First-principles data

c-boron nitride, nitrogen antisite on the boron site, charge +1, spin 1/2, about C3v symmetry, nucleus: B with 4 N at 1.54 to 1.57 Å, 4.22 Å from the atom with the most spin, mean of 3 alike / r2SCAN on HSE06 geometries / ¹¹B nuclear quadrupole coupling eQV_zz/h: 0.59 MHz / atomic spin population (Voronoi partitioning): 0.006 electrons